Simulation summary

finite-field PBEsol run on Ge(111), with one H on each top Ge atom, those unreacted Ge-H bonds that were held in place (8 per cell) around the step Ge-H* + HfCl4 → Ge-HfCl3* + HCl, 1.2 nm² cell (remark: not checked against measurements; the product may have lower forms; each bond is taken as a local mode) finished: integrated molar absorption coefficient summed over their IR stretching bands (after the step, field normal to the surface) = 100 km/mol
DD-PBE0 on HSE06 geometries run on HfZrO4 (Pc), F on O's site next to N on O's site, polar orthorhombic phase, Hf and Zr in alternate (001) planes, charge -1, spin 1/2, on the O site with 1 Hf and 2 Zr at a mean 2.11 Å and the O site with 2 Hf and 2 Zr at a mean 2.19 Å, about C1 symmetry, nucleus: Zr with 6 O at 2.11 to 2.41 Å and 1 F at 2.17 Å, with the most spin (remark: not checked against measurements) finished: ⁹¹Zr nuclear quadrupole coupling constant (NQCC) = 22.6 MHz
r2SCAN + transition-state theory with a kT/h prefactor run on a Ga dangling bond (backed by three N) near the interface of SiO2 on the polar faces of Al0.25Ga0.75N, 0.6 Å into the Al0.25Ga0.75N from interface 1, the metal face, (0001), of Al0.25Ga0.75N against SiO2, total charge 0, reaction: among the atoms of Ga-H + H2O, a step that breaks Ga-H, Ga-O and O-H and forms Al-O, Ga-O and H-H (remark: one path at one site in one model; a more direct path may be much lower; may include a change elsewhere in the stack; not checked against measurements) finished: base-10 logarithm of the zero-point-corrected forward rate in s⁻¹ at 125 °C = -0.5, base-10 logarithm of the zero-point-corrected forward rate in s⁻¹ at 400 °C = 5.2, log10(k_rev/s⁻¹) with zero-point energy correction at 125 °C = 10.1, log10(k_rev/s⁻¹) with zero-point energy correction at 400 °C = 11.5
RPBE on rescaled r2SCAN geometries run on cubic Mo (Im-3m), Mn_Mo-N_i pair, separated by 2.16 Å, 4 host atoms adjacent to both, 5 Mo around N, 108-site supercell (remark: not checked against measurements; the functionals find different magnetic states; the interaction reaches far, so further shells and periodic images may matter) finished: binding energy E_b (positive values indicate an attractive interaction) = 0.142 eV
r2SCAN ΔSCF on HSE06 geometries run on Al₀.₂₅Ga₀.₇₅As coherently grown on (001)-oriented GaAs, As atom (bonded to 1 Al at 2.43 Å and 3 Ga at 2.45 to 2.46 Å; 4.0 Å from the defect's centre; 4.9 Å into the Al0.25Ga0.75As from the interface) at Ga on As's site (charge 0; spin moment 2 μB; 4.9 Å into the Al0.25Ga0.75As from the interface) in a stack (remark: atoms' shifts narrowly missed their lab check; one small model of the interface; the alloy is an ordered stand-in; the mean of any spin-split line; includes this model's interface dipole) finished: As 3d XPS chemical shift relative to the average binding energy inside defect-free GaAs = -0.21 eV
harmonic transition-state theory on rev-vdW-DF2 run on reaction Ir(CH2CHCHCH2)(Cp)* → Ir(CH2CHCCH2)(Cp)* + H* on Ir(211) precovered with 7.7 CO per nm², lateral cell area: 1.82 nm² (remark: this method missed its lab check on clean surfaces' barriers; may be too fast, as any rise to the separated fragments isn't counted) finished: log10 k_fwd (s⁻¹) at 200 °C = 5.3, log10 k_fwd (s⁻¹) at 300 °C = 6.7, log10 k_fwd (s⁻¹) at 400 °C = 7.8, log10 of the reactive sticking coefficient at 300 °C, neglecting site blocking by the layer = 0.0
HSE06 hybrid DFT run on GaP, complex formed by a substitutional Te impurity at the P site and a vacancy on the P sublattice, charge +1, spin 1/2, about C1 symmetry, nucleus: P with 4 Ga at 2.35 to 2.36 Å, 5.91 Å from the atom with the most spin (remark: this charge is never the stable one; the isotropic part lacks core polarization) finished: weakest principal phosphorus-31 hyperfine coupling = 83.1 MHz, ³¹P hyperfine parameter A_yy (principal value of intermediate magnitude) = 84.4 MHz, strongest principal phosphorus-31 hyperfine coupling = 114 MHz
r2SCAN meta-GGA run on o-HfO₂ (Pca2₁), complex formed by a substitutional Sr impurity at the Hf site and a substitutional Ta impurity at the Hf site, lowest formation energy configuration for each q (remark: not checked against measurements) finished: lowest eigenvalue of the elastic dipole tensor in charge state -1, with the Fermi level at the VBM (positive for lattice expansion) = 12.0 eV, intermediate principal value of the elastic dipole tensor (positive = expansive) for charge state -1, Fermi level at the VBM = 13.6 eV, largest eigenvalue of the defect force-dipole tensor at charge -1, with the Fermi level at the valence band edge (positive when the defect expands the lattice) = 21.4 eV
r2SCAN-D4//ωB97X-D3(BJ) run on gas-phase dissociative ionization e⁻ + P(NEt2)2(OH) → P(NEt2)2 + OH⁺ + 2 e⁻ (remark: not checked against measurements) finished: thermochemical threshold at 0 K = 16.92 eV
HSE06 hybrid DFT run on Si dangling bond (backed by two Si and one O) with Al in place of the Si near the interface of HfO2/SiO2 on Si(001), 0.5 Å from the bottom SiO₂/Si(001) interface (interface 4), on the Si side (remark: one site in one model) finished: M_tot (spin) for charge state -1 = 1 Bohr magnetons, distance from the Al atom to its nearest bonded neighbor, O, in the -1 charge state = 1.733 Å, partial charge of the aluminum atom from intrinsic atomic orbitals, charge state -1 = 0.35 e, highest Hirshfeld atomic spin density, on Al, q = -1 = 0.54 Bohr magnetons
r2SCAN+rVV10//rev-vdW-DF2 run on isomerization of the cyclic adsorbate cyclo[CCHCHCHCHCH]* to ring-opened CHCHCHCHCCH* on W(110) (remark: not checked against measurements) finished: surface reaction energy ΔE, each adsorbate in its own cell = -1.63 eV
r2SCAN+rVV10 run on single Zn adatom on a MoTe₂ monolayer (remark: this method missed its lab check on metal adatoms) finished: E_ads (vs. isolated atom, negative = bound) = -0.210 eV
r2SCAN meta-GGA run on a-InZnO (In:Zn = 1:5), O atom (bonded to 3 Zn; to 1 In and 3 Zn without the defect; 1.69 Å from the defect) at interstitial H (charge -1; as a hydroxyl; nearest metals Zn at 2.5 Å, Zn at 2.6 Å, Zn at 2.6 Å, Zn at 2.7 Å and In at 2.7 Å) (remark: such values missed their lab check; a learned potential made the glass; it may ionize in a larger cell; metals trap two of the electrons, and in HSE06 such forms are almost never as stable as charge +1; includes a lasting rearrangement of the glass) finished: oxygen-17 quadrupolar coupling C_Q = 2.48 MHz, electric-field-gradient (EFG) asymmetry η = 0.66
HSE06 on r2SCAN geometries run on a-InGaO (In:Ga = 3:1), In atom (with a share of the trapped electrons; neighbours O at 2.12, 2.18, 2.19, 2.22 and 2.29 Å; nearest metal In at 3.07 Å; 2.4 Å from the defect) at an O vacancy (charge 0; the missing O was bonded to 4 In; nearest metals In at 1.7 Å, In at 2.2 Å, In at 2.4 Å, In at 2.8 Å and In at 3.3 Å) (remark: such values missed their lab check, which had only other elements; a learned potential made the glass; it may ionize in a larger cell) finished: C_Q (e²qQ/h) of ¹¹⁵In = 102 MHz, electric-field-gradient (EFG) asymmetry η = 0.43
rev-vdW-DF2 run on subsurface F_i beneath Si/Ti-terminated TiSi(210), axes b < c < a, 1.0 F atoms/nm², most stable site 2.15 to 4.3 Å deep finished: largest host-lattice atomic displacement u_max = 0.22 Å, deformation energy E_def of the host lattice = 0.79 eV
r2SCAN ΔSCF run on 4H-SiC (P6₃mc), complex formed by a substitutional F impurity at the C site and a substitutional Sc impurity at the Si site, 4H polytype, charge 0, on the C site with 4 Si at 1.89 Å and the Si site with 4 C at 1.89 to 1.90 Å, atom: F with 1 Si at 1.64 Å and 1 Sc at 2.01 Å, part of the defect (remark: such values missed their lab check, which had only other elements) finished: F 1s core-level binding energy shift relative to substitutional F on the C site in charge state +1 = -0.63 eV, F 1s BE shift due to initial-state effects, relative to the F-on-C defect at q = +1 = -0.88 eV, final-state component of the F 1s CLS (vs. F_C with q = +1) = 0.25 eV